DFT results

formula, symmetry, functional, magnetic moment [μB/atom]
GdSH, "P-6m2, #187", SCAN+rVV10, 2.33
Ag8V, "I4/mmm, #139", rSCAN, 0.39